DFT results

## a-InGaZnO4 at a low density of 5.24 g/cm³, O atom (neighbours Ga at 1.85 Å (which has 4 O), Ga at 1.93 Å (5 O), Zn at 2.12 Å (4 O), In at 2.25 Å (6 O); 3.6 Å from the defect) at an O vacancy (charge 0; the missing O was bonded to 2 In and 1 Ga; nearest metals In at 1.7 Å, In at 1.8 Å, Ga at 2.2 Å, Ga at 2.9 Å and In at 3.4 Å)
DFT-r2SCAN results
remark: such values missed their lab check; a learned potential made the glass; the sign means little, as η is near 1
NQCC C_Q for ¹⁷O: 2.98 MHz
asymmetry ηQ of the quadrupole coupling tensor: 0.99